DFT results

a 4-atom Rh cluster on α-cristobalite SiO2(101) with 4.9 F per nm², lowest form found, unreacted with the surface / r²SCAN+rVV10 (remark: this method missed its lab check; an atom lies within the surface; rests on an intact structure that is metastable against reacting with the surface) / energy per atom to break the cluster up completely into isolated adatoms on the surface 1.78 eV / single-atom removal energy, referenced to an isolated adatom on the surface 3.15 eV
Ta_6 on clean GaN(10-10), minimum-energy configuration found, non-reacted with the surface / HSE06+D3(BJ)//r²SCAN+rVV10 (remark: the same calculation in r2SCAN+rVV10 missed its lab check; a larger cell may hold a lower, longer shape; rests on an intact structure that is metastable against reacting with the surface; the flat form isn't level) / energy per atom to break the cluster up completely into isolated adatoms on the surface 0.51 eV / mean adsorption energy per atom relative to free atoms (positive = exothermic) 6.41 eV / fragmentation energy into adsorbed clusters of 4 and 2 atoms 1.65 eV
Cu_2 on clean α-MoO<sub>3</sub>(010), minimum-energy configuration found, non-reacted with the surface / HSE06+D3(BJ)//r²SCAN+rVV10 (remark: the same calculation in r2SCAN+rVV10 missed its lab check; may include a change of the surface itself; the program warned about an electronic state) / energy per atom to break the cluster up completely into isolated adatoms on the surface 0.07 eV / single-atom removal energy, referenced to an isolated adatom on the surface 0.13 eV / mean adsorption energy per atom relative to free atoms (positive = exothermic) 2.36 eV
Bi_2 on clean α-Al<sub>2</sub>O<sub>3</sub>(0001), minimum-energy configuration found, non-reacted with the surface / rev-vdW-DF2 (remark: the same calculation in r2SCAN+rVV10 missed its lab check; the flat form isn't level) / energy per atom to break the cluster up completely into isolated adatoms on the surface 0.98 eV / single-atom removal energy, referenced to an isolated adatom on the surface 1.97 eV / mean adsorption energy per atom relative to free atoms (positive = exothermic) 2.09 eV
Mo cluster with 2 atoms on Ti(0001), minimum-energy configuration found, non-reacted with the surface / PBEsol (remark: the same calculation in r2SCAN+rVV10 missed its lab check; includes a change of the slab's own moment; the program warned about an electronic state; the slab's magnetism may be an artefact) / energy per atom to break the cluster up completely into isolated adatoms on the surface 0.29 eV / single-atom removal energy, referenced to an isolated adatom on the surface 0.58 eV / E<sub>form</sub> per atom (vs. bulk metal) 1.23 eV / mean adsorption energy per atom relative to free atoms (positive = exothermic) 5.89 eV
Ag cluster with 4 atoms on Co(0001), minimum-energy configuration found, non-reacted with the surface / r²SCAN+rVV10 (remark: this method missed its lab check) / energy per atom to break the cluster up completely into isolated adatoms on the surface 0.15 eV / single-atom removal energy, referenced to an isolated adatom on the surface 0.23 eV / E<sub>form</sub> per atom (vs. bulk metal) 0.19 eV / mean adsorption energy per atom relative to free atoms (positive = exothermic) 2.98 eV / fragmentation energy into adsorbed clusters of 2 and 2 atoms 0.37 eV
Au_4 cluster on monolayer MoS<sub>2</sub>, minimum-energy configuration found, non-reacted with the surface / PBEsol (remark: the same calculation in r2SCAN+rVV10 missed its lab check) / energy per atom to break the cluster up completely into isolated adatoms on the surface 1.34 eV / single-atom removal energy, referenced to an isolated adatom on the surface 2.04 eV / E<sub>form</sub> per atom (vs. bulk metal) 1.40 eV / mean adsorption energy per atom relative to free atoms (positive = exothermic) 2.33 eV / fragmentation energy into adsorbed clusters of 2 and 2 atoms 1.27 eV
Cu_5 cluster on monolayer WS<sub>2</sub>, minimum-energy configuration found, non-reacted with the surface / rev-vdW-DF2 (remark: the same calculation in r2SCAN+rVV10 missed its lab check) / energy per atom to break the cluster up completely into isolated adatoms on the surface 1.01 eV / single-atom removal energy, referenced to an isolated adatom on the surface 1.48 eV / E<sub>form</sub> per atom (vs. bulk metal) 1.46 eV / mean adsorption energy per atom relative to free atoms (positive = exothermic) 2.13 eV / fragmentation energy into adsorbed clusters of 3 and 2 atoms 1.81 eV